At the r²SCAN-D4//ωB97X-D3(BJ) level, gaseous MoO2Br (name: bromodioxomolybdenum) (remark: not checked against measurements) shows a VIE of 9.35 eV, an adiabatic ionization energy (AIE) of 9.08 eV and a vertical electron affinity of 2.01 eV.
At the ωB97M-V//ωB97X-D3(BJ) level, gaseous AlCl2(PH3) (name: dichloro(phosphine)aluminium) (remark: not checked against measurements) shows a VIE of 7.29 eV, an adiabatic ionization energy (AIE) of 6.18 eV, a vertical electron affinity of 1.11 eV, an adiabatic electron affinity (anion is a weakly bound complex of fragments) of 2.13 eV and a vertical detachment energy of the anion (weakly bound fragments) of 3.07 eV.
At the ωB97M-V//ωB97X-D3(BJ) level, gaseous Ir(MeCp)(cod) (name: (1,5-cyclooctadiene)(methylcyclopentadienyl)iridium) (remark: not checked against measurements) shows a VIE of 7.10 eV and an adiabatic ionization energy (AIE) of 6.58 eV.
According to B2GP-PLYP-D3(BJ)//ωB97X-D3(BJ), gaseous NiCl2(PH3) (name: dichloro(phosphine)nickel) (remark: not checked against measurements; an electronic state is unsure) has a VIE of 10.04 eV.
At the ωB97M-V//ωB97X-D3(BJ) level, gaseous SiF3(Me-amd) (name: (N,N'-dimethylacetamidinato)trifluorosilane) (remark: not checked against measurements) shows a VIE of 8.88 eV and an adiabatic ionization energy (AIE) of 8.50 eV.
At the r²SCAN-D4//ωB97X-D3(BJ) level, gaseous Rh(acac)(cod) (name: (acetylacetonato)(1,5-cyclooctadiene)rhodium) (remark: not checked against measurements) shows a VIE of 6.93 eV and an adiabatic ionization energy (AIE) of 6.80 eV.
At the ωB97M-V//ωB97X-D3(BJ) level, gaseous In(CH2tBu)Cl2 (name: dichloro(neopentyl)indium) (remark: not checked against measurements) shows a VIE of 10.06 eV, a vertical electron affinity of 0.08 eV, an adiabatic electron affinity (AEA) of 1.59 eV and a vertical detachment energy of the anion of 2.59 eV.
At the CCSD(T)//ωB97X-D3(BJ) level, gaseous Ta(NEt2) (name: (diethylamido)tantalum) (remark: not checked against measurements; not a one-electron transition, so may not be a spectrum's first strong band) shows a VIE of 6.58 eV.
According to ωB97M-V//ωB97X-D3(BJ), gaseous In(NHMe)3 (name: tris(methylamido)indium) (remark: not checked against measurements) has a VIE of 8.13 eV, an adiabatic ionization energy (AIE) of 7.54 eV, an adiabatic electron affinity (AEA) of 0.53 eV and a vertical detachment energy of the anion of 1.32 eV.
According to B2GP-PLYP-D3(BJ)//ωB97X-D3(BJ), gaseous Zn(nPr) (name: propylzinc) (remark: not checked against measurements) has a VIE of 6.93 eV, an adiabatic ionization energy (AIE) of 6.80 eV, a vertical electron affinity of 0.63 eV, an adiabatic electron affinity (AEA) of 0.77 eV and a vertical detachment energy of the anion of 0.82 eV.
According to PBE0-D3(BJ)//ωB97X-D3(BJ), gaseous GaMe2(nBu) (name: butyldimethylgallium) has a VIE of 8.69 eV.
At the ωB97M-V//ωB97X-D3(BJ) level, gaseous BOCl (name: chlorooxoboron) (remark: not checked against measurements) shows a VIE of 12.67 eV, an adiabatic ionization energy (AIE) of 12.32 eV, an adiabatic electron affinity (AEA) of 0.11 eV and a vertical detachment energy of the anion of 1.76 eV.
According to r²SCAN-D4//ωB97X-D3(BJ), gaseous SiMe2(nBu) (name: butyldimethylsilicon) (remark: not checked against measurements) has a VIE of 7.08 eV, an adiabatic ionization energy (AIE) of 5.81 eV, a vertical electron affinity of 0.14 eV and a vertical detachment energy of the anion of 1.32 eV.
According to r²SCAN-D4//ωB97X-D3(BJ), gaseous ZrCpCl (name: chloro(cyclopentadienyl)zirconium) (remark: not checked against measurements) has a VIE of 6.45 eV, an adiabatic ionization energy (AIE) of 6.42 eV and a vertical electron affinity of 0.81 eV.
According to CCSD(T)//ωB97X-D3(BJ), gaseous TaHCl2 (name: dichlorohydridotantalum) (remark: not checked against measurements) has a VIE of 8.05 eV, an adiabatic ionization energy (AIE) of 7.85 eV and a vertical electron affinity of 1.10 eV.
At the CCSD(T)//ωB97X-D3(BJ) level, gaseous ScCl3(PH3) (name: trichloro(phosphine)scandium) (remark: not checked against measurements) shows a VIE of 11.17 eV, an adiabatic ionization energy (AIE) of 10.18 eV, a vertical electron affinity of 0.21 eV, an adiabatic electron affinity (AEA) of 0.92 eV and a vertical detachment energy of the anion of 1.49 eV.